First-principles data

Ga substituting for Ge in L12 Ni3Ge in Pm-3m (25% Ga) was studied in DFT (r2SCAN), where its cell parameter a equals 3.534 Å, its mean distance between the dopant and its 12 nearest neighbours equals 2.502 Å and its per-atom volume change ΔV/V_0 equals 0.026 %.

A neutral vacant P site in a sheet of ZnPS3 (30-atom cell) was studied in HISS (remark: doubtful), where its computed largest energy gap near the Fermi level equals 1.585 eV.

Within r2SCAN+rVV10, Zr3RhNi2Ga3(10-10) in P-62m (12.0 Å film) is found to have a density of electronic states g(E) within roughly 0.2 eV on either side of the Fermi level of 0.724 states/eV per atom.

A neutral O interstitial defect in La2H5 in I4_1/amd (28-atom cell) was studied in HISS (remark: doubtful: the average over energy may be far from the value at the Fermi level itself, and can even change the other way), where its density of electronic states g(E) within roughly 0.4 eV on either side of the Fermi level equals 0.088 states/eV per atom.

ScSbTe in Pnma was studied in hybrid DFT (HSE06) (remark: doubtful: it includes the strain energy of another functional's geometry), where its heat of formation equals -0.99 eV atom⁻¹.

Ir on the Cu site in anti-ReO3 cuprous nitride (1 in 24) was studied in r2SCAN+rVV10, where its energy of substitution equals 1.79 eV.

Within DFT (PBEsol), NbCo3 in R-3m (remark: without LO-TO splitting) is found to have an ω_max(Γ) of 295 cm^-1.

Within hybrid DFT (HSE06), a neutral vacant Hf site (site 2 of 3) in Hf5ZrC2N4 in P-3m1 (36-atom cell) is found to have a density of electronic states g(E) within roughly 0.4 eV on either side of the Fermi level of 0.189 states/eV per atom.